crystal  case  functional  remark  result
initially bare Pt(111), after adsorbing 30.0 H per nm²  0.80 nm² cell  r²SCAN+rVV10  a rebuilt layer, which a real surface needn't reach; r2SCAN+rVV10's magnetism here may be an artefact  pre-modification mean Bader charge, lifted surface Pt bonded to 6 added H -0.05 e; average Bader charge after modification on lifted surface Pt bonded to 6 added H 0.21 e; initial (pre-modification) average length of the surviving Pt–Pt back bonds of a lifted surface Pt that gains 6 H from the added atoms 2.776 angstrom; mean Pt–Pt back-bond length after modification (intact bonds, lifted surface Pt bound to 6 added H) 2.799 angstrom
initially bare MgO(100), after replacing 5.7 O per nm² by 2 Cl each  1.41 nm² cell  r²SCAN+rVV10  a rebuilt layer, which a real surface needn't reach  ⟨q_Bader⟩ before modification, surface Mg sites taking up 1 added Cl 1.74 e; mean atoms-in-molecules (AIM) Bader charge after the modification for surface Mg having 1 added Cl in its coordination shell 1.74 e; initial mean bond distance to back-bonded O neighbours, intact bonds, for surface Mg that takes up 1 added Cl 2.101 angstrom; mean Mg–O back-bond length after modification, intact back bonds of surface Mg bonded to 1 added Cl 2.081 angstrom
S-substituted monoclinic HfO₂(1̄11) (1.5 O/nm² replaced, initially bare surface)  1.31 nm² cell  r²SCAN+rVV10  -  ⟨q_Bader⟩ before modification, surface Hf sites taking up 1 added S 2.69 e; mean atoms-in-molecules (AIM) Bader charge after the modification for surface Hf having 1 added S in its coordination shell 2.63 e; initial mean bond distance to back-bonded O neighbours, intact bonds, for surface Hf that takes up 1 added S 2.106 angstrom; mean Hf–O back-bond length after modification, intact back bonds of surface Hf bonded to 1 added S 2.094 angstrom
initially clean β-Si₃N₄(101̄0) surface after adsorption of 2.3 HF molecules per nm²  1.32 nm² cell  r²SCAN+rVV10  a rebuilt layer, which a real surface needn't reach  ⟨q_Bader⟩ before modification, surface Si sites taking up 1 added F 3.12 e; mean atoms-in-molecules (AIM) Bader charge after the modification for surface Si having 1 added F in its coordination shell 3.27 e; initial mean bond distance to back-bonded N neighbours, intact bonds, for surface Si that takes up 1 added F 1.644 angstrom; mean Si–N back-bond length after modification, intact back bonds of surface Si bonded to 1 added F 1.716 angstrom
F/Al(111) with 3.6 F atoms nm⁻² adsorbed on the originally clean surface  0.83 nm² cell  r²SCAN+rVV10  a rebuilt layer, which a real surface needn't reach  pre-modification mean Bader charge, lifted surface Al bonded to 3 added F 0.01 e; initial (pre-modification) average length of the surviving Al–Al back bonds of a lifted surface Al that gains 3 F from the added atoms 2.820 angstrom; mean Al–Al back-bond length after modification (intact bonds, lifted surface Al bound to 3 added F) 2.778 angstrom
hydroxylated β-Ga₂O₃(010) surface (5.8 terminal OH nm⁻², 5.8 bridging OH nm⁻²) after substitution of Br for 11.6 OH nm⁻²  1.37 nm² cell  r²SCAN+rVV10  a rebuilt layer, which a real surface needn't reach  ⟨q_Bader⟩ before modification, surface Ga sites taking up 1 added Br 1.98 e; mean atoms-in-molecules (AIM) Bader charge after the modification for surface Ga having 1 added Br in its coordination shell 1.89 e; initial mean bond distance to back-bonded O neighbours, intact bonds, for surface Ga that takes up 1 added Br 1.896 angstrom; mean Ga–O back-bond length after modification, intact back bonds of surface Ga bonded to 1 added Br 1.884 angstrom
initially bare monoclinic ZrO₂ (1̄11) surface at a HBr coverage of 3.0 nm⁻²  1.33 nm² cell  r²SCAN+rVV10  a rebuilt layer, which a real surface needn't reach  ⟨q_Bader⟩ before modification, surface O sites taking up 1 added H -1.22 e; mean atoms-in-molecules (AIM) Bader charge after the modification for surface O having 1 added H in its coordination shell -1.29 e; initial mean bond distance to back-bonded Zr neighbours, intact bonds, for surface O that takes up 1 added H 1.979 angstrom; mean O–Zr back-bond length after modification, intact back bonds of surface O bonded to 1 added H 2.164 angstrom
4H-SiC(0001), with one H on each top Si atom, after adsorbing 2.0 H per nm²  0.98 nm² cell  r²SCAN+rVV10  a rebuilt layer, which a real surface needn't reach; on the hexagonally stacked one of this polytype's two terraces  ⟨q_Bader⟩ before modification, surface Si sites taking up 1 added H 2.89 e; mean atoms-in-molecules (AIM) Bader charge after the modification for surface Si having 1 added H in its coordination shell 2.88 e; initial mean bond distance to back-bonded C neighbours, intact bonds, for surface Si that takes up 1 added H 1.885 angstrom; mean Si–C back-bond length after modification, intact back bonds of surface Si bonded to 1 added H 1.860 angstrom
Cl/W(110) with 7.1 Cl atoms nm⁻² adsorbed on the originally clean surface  0.85 nm² cell  r²SCAN+rVV10  -  ⟨q_Bader⟩ before modification, surface W sites taking up 1 added Cl -0.07 e; mean atoms-in-molecules (AIM) Bader charge after the modification for surface W having 1 added Cl in its coordination shell 0.21 e; d_bb(W–W), mean over intact back bonds, before modification, surface W bonded to 1 added Cl 2.717 angstrom; mean W–W back-bond length after modification, intact back bonds of surface W bonded to 1 added Cl 2.708 angstrom
initially clean α-MoO₃(010) after 1:2 replacement of oxygen by fluorine (0.8 O nm⁻² replaced)  1.29 nm² cell  r²SCAN+rVV10  the slab may be too thin  ⟨q_Bader⟩ before modification, surface Mo sites taking up 1 added F 2.80 e; mean atoms-in-molecules (AIM) Bader charge after the modification for surface Mo having 1 added F in its coordination shell 2.81 e; initial mean bond distance to back-bonded O neighbours, intact bonds, for surface Mo that takes up 1 added F 1.954 angstrom; mean Mo–O back-bond length after modification, intact back bonds of surface Mo bonded to 1 added F 1.948 angstrom
F/Mo(110) with 21.5 F atoms nm⁻² adsorbed on the originally clean surface  0.84 nm² cell  r²SCAN+rVV10  a rebuilt layer, which a real surface needn't reach  ⟨q_Bader⟩ before modification, surface Mo sites taking up 3 added F -0.07 e; mean atoms-in-molecules (AIM) Bader charge after the modification for surface Mo having 3 added F in its coordination shell 0.73 e; d_bb(Mo–Mo), mean over intact back bonds, before modification, surface Mo bonded to 3 added F 2.694 angstrom; mean Mo–Mo back-bond length after modification, intact back bonds of surface Mo bonded to 3 added F 2.721 angstrom
initially bare amorphous InGaZnO₄ slab with 6.0 O/nm² removed and 2 Cl added in place of each  1.16 nm² cell  r²SCAN+rVV10  a rebuilt layer, which a real surface needn't reach; one patch of a glass that a learned potential made  ⟨q_Bader⟩ before modification, surface Ga sites taking up 1 added Cl 1.91 e; mean atoms-in-molecules (AIM) Bader charge after the modification for surface Ga having 1 added Cl in its coordination shell 1.85 e; initial mean bond distance to back-bonded O neighbours, intact bonds, for surface Ga that takes up 1 added Cl 1.878 angstrom; mean Ga–O back-bond length after modification, intact back bonds of surface Ga bonded to 1 added Cl 1.866 angstrom
hydroxylated (0001) surface of wurtzite ZnO, bearing 5.6 bridging OH per nm², after uptake of 5.5 HCl per nm²  1.08 nm² cell  r²SCAN+rVV10  a rebuilt layer, which a real surface needn't reach; the polar slab has an unscreened field  ⟨q_Bader⟩ before modification, surface O sites taking up 1 added H -1.25 e; mean atoms-in-molecules (AIM) Bader charge after the modification for surface O having 1 added H in its coordination shell -1.23 e; initial mean bond distance to back-bonded Zn neighbours, intact bonds, for surface O that takes up 1 added H 2.167 angstrom; mean O–Zn back-bond length after modification, intact back bonds of surface O bonded to 1 added H 1.999 angstrom
initially bare Si0.5Ge0.5(100), with buckled dimers (p(2×2)), after adsorbing 9.8 Br per nm²  1.23 nm² cell  r²SCAN+rVV10  a rebuilt layer, which a real surface needn't reach; one random arrangement of the alloy  ⟨q_Bader⟩ before modification, surface Ge sites taking up 1 added Br 0.02 e; mean atoms-in-molecules (AIM) Bader charge after the modification for surface Ge having 1 added Br in its coordination shell 0.19 e; mean length of the intact back bonds to Ge, Si before the modification (surface Ge bonded to 1 Br of the added atoms) 2.492 Å; mean length of the intact back bonds to Ge, Si after the modification (surface Ge bonded to 1 Br of the added atoms) 2.453 Å
initially bare rutile TiO2(110), after replacing 7.8 O per nm² by 2 Cl each  1.15 nm² cell  r²SCAN+rVV10  a rebuilt layer, which a real surface needn't reach; sensitive to the slab's thickness  ⟨q_Bader⟩ before modification, surface Ti sites taking up 1 added Cl 2.34 e; mean atoms-in-molecules (AIM) Bader charge after the modification for surface Ti having 1 added Cl in its coordination shell 2.28 e; initial mean bond distance to back-bonded O neighbours, intact bonds, for surface Ti that takes up 1 added Cl 1.950 angstrom; mean Ti–O back-bond length after modification, intact back bonds of surface Ti bonded to 1 added Cl 1.938 angstrom
GaN(0001), with OH on three in four of the top Ga atoms and H2O on the rest, after adsorbing 3.8 HCl per nm²  1.05 nm² cell  r²SCAN+rVV10  a rebuilt layer, which a real surface needn't reach; the polar slab has an unscreened field; the starting surface has a lower form  ⟨q_Bader⟩ before modification, surface Ga sites taking up 1 added Cl 1.74 e; mean atoms-in-molecules (AIM) Bader charge after the modification for surface Ga having 1 added Cl in its coordination shell 1.67 e; initial mean bond distance to back-bonded N neighbours, intact bonds, for surface Ga that takes up 1 added Cl 1.948 angstrom; mean Ga–N back-bond length after modification, intact back bonds of surface Ga bonded to 1 added Cl 1.938 angstrom